Calculated properties

We ran rev-vdW-DF2 on Cl substituting for one Cu atom at a depth of 3.6 Å in Cu(100) and found that its height of Cl above the clean surface's top atoms is -3.67 Å, its displacement of Cl from the lattice site is 0.11 Å, its distance from Cl to the nearest Cu is 2.54 Å, its Bader charge of Cl is -0.55 e and its largest displacement of a host atom is 0.16 Å.